Computed values

According to r2SCAN+DMFT at 600 K, α-potassium tetrafluoroargentate(II) has a fractional character of one magnetic ion type at the poorer band-gap edge from DMFT of 63 %.

According to PBEsol+DMFT at 600 K, Ruddlesden-Popper Fe2Sr3O6 (I4/mmm) has a fractional character of one magnetic ion type at the poorer band-gap edge from DMFT of 45 %.

At the r2SCAN+DMFT at 600 K level, AgNa2F4 (P2_1/c) shows a fractional character of one magnetic ion type at the poorer band-gap edge from DMFT of 51 %.

At the r2SCAN+DMFT at 600 K level, eta-manganese(II) nitride shows a fractional character of one magnetic ion type at the poorer band-gap edge from DMFT of 0.00 % and an average long-lived magnetic moment of the Mn atoms from DMFT of 3.58 Bohr magnetons.

At the r2SCAN+DMFT at 600 K level, Mo2LaO6 (P2_1) shows a fractional character of one magnetic ion type at the poorer band-gap edge from DMFT of 40 %.

According to PBEsol+DMFT at 600 K, grattarolaite (Fe3O3(PO4)) (R3m) has a fractional character of one magnetic ion type at the poorer band-gap edge from DMFT of 43 %.

At the r2SCAN+DMFT at 600 K level, Ni5O8 (R-3m) shows a fractional character of one magnetic ion type at the poorer band-gap edge from DMFT of 1 %.

According to r2SCAN+DMFT at 600 K, Ca3Mo2O7 (Cc) has a fractional character of one magnetic ion type at the poorer band-gap edge from DMFT of 0.00 %.

At the r2SCAN+DMFT at 600 K level, Ca4Ti3O10 (Pbca) shows a fractional character of one magnetic ion type at the poorer band-gap edge from DMFT of 0.00 %.

According to r2SCAN+DMFT at 600 K, AgLi2F4 (C2/c) has a fractional character of one magnetic ion type at the poorer band-gap edge from DMFT of 49 %.

According to r2SCAN+DMFT at 600 K, LiNi3O4 (C2/m) has a fractional character of one magnetic ion type at the poorer band-gap edge from DMFT of 28 %.

At the PBEsol+DMFT at 600 K level, nickel sulfate (NiSO4) (Cmcm) shows a fractional character of one magnetic ion type at the poorer band-gap edge from DMFT of 68 %.

According to r2SCAN+DMFT at 600 K, nickel germanate (Ni2GeO4) (Fd-3m) has a fractional character of one magnetic ion type at the poorer band-gap edge from DMFT of 0.00 %.

According to r2SCAN+DMFT at 600 K, V4O7 (P-1) has a fractional character of one magnetic ion type at the poorer band-gap edge from DMFT of 44 %.

At the PBEsol+DMFT at 600 K level, Mn3Li2O7 (P-1) shows a fractional character of one magnetic ion type at the poorer band-gap edge from DMFT of 55 %.

According to r2SCAN+DMFT at 600 K, VSc3O6 (Ia-3) (double counting: following, bands: r2scan, kelvin: 600) has a fractional character of one magnetic ion type at the poorer band-gap edge from DMFT of 86 %.

According to PBEsol+DMFT at 600 K, iron orthogermanate (Fe2GeO4) (Fd-3m) has a fractional character of one magnetic ion type at the poorer band-gap edge from DMFT of 0.00 %.

According to r2SCAN+DMFT at 600 K, Ni5Na4O10 (P-1) has a fractional character of one magnetic ion type at the poorer band-gap edge from DMFT of 19 %.

According to r2SCAN+DMFT at 600 K, NiMg3O4 (I4/mmm) (double counting: following, bands: r2scan, kelvin: 600) has a fractional character of one magnetic ion type at the poorer band-gap edge from DMFT of 62 %.

At the r2SCAN+DMFT at 600 K level, V3GaO8 (Cm) shows a fractional character of one magnetic ion type at the poorer band-gap edge from DMFT of 33 %.

According to r2SCAN+DMFT at 600 K, Ni2Te3O8 (C2/c) has a fractional character of one magnetic ion type at the poorer band-gap edge from DMFT of 1 %.